r2SCAN gives K₃FeO₄ (potassium ferrate(V)) (space group I-42m) a mass of O₂ liberated in step 1 per unit mass of starting material of 4.5 %.
r2SCAN predicts that Ta3NiSi2C (space group Fd-3m) (no spin) has a cell volume per atom of 13.2 Å³/atom.
PBE gives RbUS₂ (space group R-3m) a maximum atomic magnetic moment μ_max of 2.38 μB, a saturation magnetization of 0.00 T, a magnitude of the spin polarization at the Fermi level of 0.0 % and an E(lowest non-FM order) − E(FM) of -1 meV per magnetic atom.
r2SCAN+rVV10 gives BiAlO₃ (space group Cm) a mass density of 8.08 g/cm3, an E_hull (compound itself excluded from the hull) of 37 meV/atom and an E_coh per atom of 5.30 eV/atom. As measured, BiAlO3 (perovskite, R3c) has a density of 8.201 g/cm³ (from unit-cell volume).
r2SCAN predicts that RbCu₂O₂F (space group I4₁md) has a magnetic moment of 0.00 μ_B/atom.
r2SCAN+rVV10 predicts that Nb₂CCl₂ (space group R-3m) has a mass density of 5.32 g/cm3, an E_coh per atom of 6.03 eV/atom and a density of states at the Fermi level of 0.344 per eV per atom.
r2SCAN gives RuS₂ (ruthenium disulfide) (space group I-4m2) a mass density of 5.19 g/cm3, an E_hull (compound itself excluded from the hull) of 278 meV/atom and an E_coh per atom of 4.49 eV/atom. In experiments on RuS2 (Pa-3), the cohesive energy is 4.87 eV per atom (heats of formation). In experiments on RuS2 (pyrite, Pa-3), the density is 6.23 g/cm³.
r2SCAN gives La₃YN₄ (space group R-3m) a mass density of 6.62 g/cm3, an E_hull (compound itself excluded from the hull) of 35 meV/atom and an E_coh per atom of 5.98 eV/atom.
r2SCAN predicts that LiBe₂(BO₃)F₂ (space group R32) has a magnetic moment of 0.00 μ_B/atom.
r2SCAN gives CsMnO₂ (space group I-42d) an E(lowest non-FM order) − E(FM) of 44 meV per magnetic atom.
r2SCAN+U+rVV10 predicts that orthorhombic perovskite calcium manganite has a mass density of 4.64 g/cm3 and an E_hull (compound itself excluded from the hull) of -2 meV/atom.
r2SCAN+rVV10 gives Ca₂PbO₃ (space group P2₁/m) a computed lowest direct bandgap of 1.77 eV.
r2SCAN gives EuHfN₂ (space group Fd-3m) a cell volume per atom of 13.6 Å³/atom.
r2SCAN predicts that Mn₂NiGe₂ (space group Pmma) has a cell volume per atom of 14.3 Å³/atom.
r2SCAN gives CrAl (space group Pm-3m) a mass density of 4.51 g/cm3, an E_coh per atom of 3.77 eV/atom and a density of states at the Fermi level of 0.34 per eV per atom.
r2SCAN+rVV10 gives AgSc2S3Cl (space group P3m1) a cell volume per atom of 20.4 Å³/atom.
r2SCAN+U gives Li₃Co₂TaO₆ (space group Fddd) a cell volume per atom of 9.3 Å³/atom.
r2SCAN predicts that W₈Re₃C₆ (space group P-3m1) has a magnetic moment of 0.00 μ_B/atom.
CCSD(T) on pairs of molecules (with Hartree-Fock, MP2 and D4 for the rest) gives BF₃ (boron trifluoride) (space group P6₃/m) a CCSD(T) lattice energy of 22.7 kJ/mol.
rev-vdW-DF2 gives GeNCl (space group Pmn2₁) a cell volume per atom of 19.1 Å³/atom.
HSE06+D3 predicts that Rb₃Mn₂OsH₉ (space group R-3m) has a computed lowest direct bandgap of 2.88 eV and a mass density of 4.46 g/cm3.
r2SCAN predicts that Al₁₇Mo₄S₃₂ (space group Cmm2) (remark: the magnetic order is undecided) has a magnetic moment of 0.02 μ_B/atom.
r2SCAN gives pavonite (AgBi₃S₅) a magnetic moment of 0.00 μ_B/atom.
r2SCAN+rVV10 predicts that CoRuP (space group P4/nmm) has a magnetic moment of 0.00 μ_B/atom.